Simulation summary

formula & space group & system & theory & median phonon MFP for thermal transport [nm] & median heat-carrier speed [km s⁻¹] & median phonon lifetime (heat-carrying modes) [ps] \\
\hline
Gd2GeO5 & P21/c & at 600 K & DFT-r2SCAN & 6.3 & 2.5 & 2.0 \\
CdI2-type I2V & P-3m1, #164 & T/K = 300 & r2SCAN+U+rVV10 & 49 & 1.8 & 22 \\